Computed values

Sr4In3 [R-3] was studied in DFT (r2SCAN), where its London penetration depth without defects in r2SCAN, with any correction for spin-orbit coupling equals 109 nm, its coherence length without defects in r2SCAN, with any correction for spin-orbit coupling equals 345 nm, its product of λ and the phonons' mean square energy in r2SCAN, with any correction for spin-orbit coupling equals 38 meV², its logarithmic mean energy of the phonons that couple in r2SCAN, with any correction for spin-orbit coupling equals 5.7 meV and its depairing current density without defects equals 2.47 MA/cm².
Within DFT (r2SCAN), TiNi3Al2 [P-3m1] is found to have a London penetration depth without defects in r2SCAN, with any correction for spin-orbit coupling of 71 nm, a coherence length without defects in r2SCAN, with any correction for spin-orbit coupling of 631 nm, a product of λ and the phonons' mean square energy in r2SCAN, with any correction for spin-orbit coupling of 151 meV² and a logarithmic mean energy of the phonons that couple of 15.4 meV.